{"formula": "Sr2MgPd3Al4", "sg": "P-4m2", "xc": "r2SCAN meta-GGA", "colour CIELAB (L*)": 88, "colour CIELAB (a*)": -3, "colour CIELAB (b*)": 13, "colour CIELAB (C*)": 14}